First-principles data

Task: estimate the PET-OMat-S (machine-learned potential) result for the (110) face of Zr-Au-Ag compound Zr2AuAg (space group P4/mmm) (8.6 Å film).
Answer: specific surface energy 1.27 J/m^2

Q: What does HISS give for the (110) surface of ZrTi2C3 (space group I4/mmm) (6.7 Å film) (remark: doubtful: it includes the strain energy of another functional's geometry)?
A: The specific surface energy is 1.71 J/m^2.

Q: What does SOGGA give for the (100) face of Pt-Cu-Zn compound Pt2CuZn (space group I4/mmm) (4.0 Å film) (remark: doubtful: it includes the strain energy of another functional's geometry)?
A: The specific surface energy is 2.19 J/m^2.

Q: What does r²SCAN give for the (110) face of tin cobalt germanide (SnCoGe) (space group F-43m) (10.4 Å film)?
A: The specific surface energy is 1.05 J/m^2.

Q: What does HISS give for the (11-20) face of Ni-Cu-Al compound NiCuAl3 (space group R3m) (4.2 Å film) (remark: doubtful: it includes the strain energy of another functional's geometry)?
A: The specific surface energy is 1.53 J/m^2.

Q: What does optB88-vdW give for the (11-20) face of W-Co compound WCo (space group R-3m) (6.7 Å film) (remark: doubtful: it includes the strain energy of another functional's geometry)?
A: The specific surface energy is 2.88 J/m^2.

Task: estimate the r²SCAN result for the MgCd3STe3 (11-20) surface (space group P3m1) (4.5 Å film).
Answer: specific surface energy 0.22 J/m^2

Task: estimate the Vashishta (force field) result for the zinc-blende indium(III) phosphide (110) surface (space group F-43m) (18.7 Å film).
Answer: specific surface energy 0.60 J/m^2
Measurements on it find a surface energy of 0.86 J/m² ((110) face, fracture surface energy).